We ran SevenNet-l3i5 (machine-learned potential) on CsAuO in I4/mmm and found that its shear modulus (Hill average) is 8.15 GPa, its Young's modulus (Hill average) is 21.88 GPa, its elastic constant C11 is 37.84 GPa, its elastic constant C12 is 14.10 GPa, its elastic constant C13 is 15.64 GPa and its elastic constant C33 is 40.94 GPa.
When SnGeO4 in P21/c is calculated with PBE+D3(BJ), the calculated band gap is 1.01 eV.
We ran PBEsol on cesium indium aluminum chloride (Cs2InAlCl6) in Fm-3m, cubic and found that its density is 3.472 g/cm³, its mean distance to the nearest neighbour is 2.682 Å, its lattice constant a is 10.59 Å and its mean distance from Cl to its nearest neighbour is 2.336 Å.
We ran PBE on the (1 1 0) facet of Fe-Pt-Ni compound FePtNi2 in Pmmm, orthorhombic (slab thickness = 4.2 Å) and found that its density of states within about 0.2 eV of the Fermi level is 1.075 states/eV per atom, its spin polarisation near the Fermi level is -59.66 % and its largest spin moment on one atom is 3.047 μB.
We ran PBE on a neutral O vacancy (site 1 of 5) in SiO2 in C2 (24-atom cell) and found that its calculated widest gap near the Fermi level is 4.859 eV and its calculated gap between filled and empty levels is 4.859 eV. Measurements on undoped SiO2 (phase not stated) find a band gap of 9.0 eV (indirect).
When the point defect Pb_Al in 2H-AlN (biaxial ε∥ = +1% on (0001), 2.78% Pb) is calculated with PBEsol, the net spin moment of the cell is 1 μB and the largest spin moment on one atom is 0.166 μB.
When the neutral point defect Ir_i in ruthenium iridium bromide (RuIrBr6) in P-31m, trigonal (supercell size: 24 atoms, reference: pure elements) is calculated with vdW-DF-cx (remark: doubtful: it includes the strain energy of another functional's geometry), the defect formation energy is 3.37 eV.
When a freestanding sheet of magnesium tin oxide (MgSn3O4) is calculated with r2SCAN (remark: doubtful), the ionization potential is 5.63 eV.